Calculated properties

[Ga(NH$_2$OH)(OH)(H$_2$O)$_4$]²⁺(aq), octahedral, singlet, ligand bound by 1 O on N, protonated at amine N; ligand, in any protonation state: hydroxylamine by B3LYP-D4/C-PCM with no outer waters -> bond length from Ga to the ligand's O on N 1.953 Å, d(Ga–OH) 1.874 angstrom, minimum Ga–O(H2O) bond distance 2.047 angstrom, maximum Ga–O(water) bond length 2.068 angstrom